DD-r2SCAN gives Va$_\text{Ga}$-Mg$_\text{Ga}$ in monoclinic Ga$_{2}$O$_{3}$ (4-fold O-coordinated Ga site (mean distance 1.84 Å) and 4-fold O-coordinated Ga site (mean distance 1.84 Å), total magnetic moment 2 μB for q = +2 and 1 μB for q = +1) (remark: the same atoms are lower as another defect) a transition level above valence band (+2/+1) of 1.39 eV and a transition level below conduction band (+2/+1) of 4.15 eV.
G0W0@r2SCAN + r2SCAN relaxation energies predicts that Zn$_\text{i}$ in hexagonal La$_{2}$O$_{3}$ (P$\bar{3}$m1, trigonal) (remark: r2SCAN misplaces the host's 4f levels; a lower state may be missing; the host's gap may be too narrow; not converged with the cell's size; not checked against measurements) has a transition level above valence band (0/-1) of 4.92 eV.
r2SCAN gives Pt on Si's site next to interstitial F in diamond cubic Si (Fd-3m) (in its lowest form at each charge) a transition level above valence band (0/-1) of 0.51 eV, a pressure coefficient of the transition level's height above the valence band (0/-1) of -32 meV/GPa and a pressure coefficient of the transition level's depth below the conduction band (0/-1) of 15 meV/GPa.
HISS predicts that interstitial Fe in α-Al2O3 (R-3c) (net spin 1 μB at charge -1 and 2 μB at charge -2) (remark: one charge is never the lowest (negative U); the spin is unsure; this method missed its lab check) has a transition level above valence band (-1/-2) of 7.91 eV and a transition level below conduction band (-1/-2) of 1.54 eV.
HISS gives Al$_\text{i}$ in AlN (net magnetization 1 μB (q = 0), 0 μB (q = -1), metastable geometry for q = -1) (remark: this method missed its lab check) a transition level above valence band (0/-1) of 5.90 eV and a transition level below conduction band (0/-1) of 0.72 eV.
HSE06 + a hydrogenic model with r2SCAN's band mass gives I on S's site in Ge4Se3S (P-1) (an ordered alloy) (remark: this method missed its lab check) a transition level above valence band (+1/0) of 1.45 eV and a transition level below conduction band (+1/0) of 0.01 eV.
r2SCAN with HSE06 band edges predicts that Ag$_\text{i}$ in HfZrO$_{4}$ (Cmmm, orthorhombic) (remark: a lower state may be missing; less sure for a partly filled d or f shell; the carriers may be the host's own; the host's gap may be too narrow) has a transition level above valence band (+3/+2) of 1.15 eV, a transition level below conduction band (+3/+2) of 4.15 eV, a transition level above valence band (+2/+1) of 1.63 eV, a transition level below conduction band (+2/+1) of 3.67 eV, a transition level above valence band (+1/-1) of 4.46 eV and a transition level below conduction band (+1/-1) of 0.84 eV.
DD-RSH-CAM predicts that Gd$_\text{Zr}$ in polar orthorhombic ZrO$_{2}$ (remark: set by a bond between the host's own atoms, which hardly bind the guest; this method missed its lab check; 4f levels left out) has a transition level above valence band (+1/-1) of 1.46 eV and a transition level below conduction band (+1/-1) of 5.01 eV.